{"formula": "RuSe2", "sg": "C2/m", "case": "Nb substituting for Ru, 1 in 12", "xc": "rVV10", "density of states within about 0.4 eV of the Fermi energy [states/eV per atom]": 0.341}
{"formula": "YScPd2", "sg": "Immm", "xc": "DFT-HSE06", "density of states within about 0.4 eV of the Fermi energy [states/eV per atom]": 0.516}
{"formula": "Ba1 Ge1 Pd3", "sg": "Imma, orthorhombic", "case": "Au_Pd center (site 2 of 2), 1 in 18", "xc": "GAM", "density of states within about 0.4 eV of the Fermi energy [states/eV per atom]": 0.439}
{"formula": "Ba2 Cu1 O6 W1", "sg": "I4/mmm, tetragonal", "xc": "DFT-PBEsol", "remark": "doubtful: the moment doesn't fit the electron count, so bands are partly filled on this k-mesh", "density of states within about 0.4 eV of the Fermi energy [states/eV per atom]": 0.150, "spin polarisation near the Fermi level [%]": -23.22, "largest local spin magnetic moment μ_spin [μB]": 0.589}